Simulation summary

With r2SCAN meta-GGA, we obtain for a substitutional selenium impurity at the carbon site in 4H-SiC in P6_3mc, No. 186 (4H polytype, charge 0, on the C site with 4 Si at 1.88 to 1.90 Å) (remark: such values missed their lab check; the frozen core may make Si's shifts 10 to 20% too large) a mean initial-state Si 2p binding energy shift of 3 atoms at 2.2 Å from the defect centre, relative to the pristine crystal of 0.54 eV and an initial-state chemical shift of the silicon 2p binding energy for one atom 2.5 Å from the centre of the defect, referenced to the perfect lattice of -0.59 eV. Calculations on a substitutional gold impurity at the silicon site in beta-Si3N4 (charge -3) with r2SCAN meta-GGA (remark: such values missed their lab check; the frozen core may make Si's shifts 10 to 20% too large) yield an initial-state chemical shift of the silicon 2p binding energy for one atom 3.4 Å from the centre of the defect, referenced to the perfect lattice of -2.06 eV and an initial-state chemical shift of the silicon 2p binding energy for one atom 3.5 Å from the centre of the defect, referenced to the perfect lattice of -2.11 eV. With r2SCAN meta-GGA, we obtain for Bi on Si's site next to Pt on Si's site in diamond cubic Si in Fd-3m (charge +1) (remark: such values missed their lab check; the ground state's spin is unsure; one k-point can split like atoms by about 0.3 eV; the frozen core may make Si's shifts 10 to 20% too large) a mean initial-state Si 2p binding energy shift of 2 atoms at 2.9 Å from the defect centre, relative to the pristine crystal of 0.62 eV, an initial-state ΔEB(Si 2p), defective minus perfect crystal, for a single atom 3.2 Å from the defect centre (lower signed value of 2 site types there) of 0.03 eV, a silicon 2p initial-state chemical shift in binding energy, referenced to the perfect lattice and averaged over the 2 atoms in the higher-valued of 2 distinct sets lying 3.2 Å from the centre of the defect of 0.52 eV, an initial-state chemical shift of the silicon 2p binding energy for one atom 3.4 Å from the centre of the defect, referenced to the perfect lattice of 0.38 eV, a mean initial-state Si 2p binding energy shift of 5 atoms at 4.0 Å from the defect centre, relative to the pristine crystal of 0.32 eV and a mean initial-state Si 2p binding energy shift of 2 atoms at 4.1 Å from the defect centre, relative to the pristine crystal of 0.28 eV.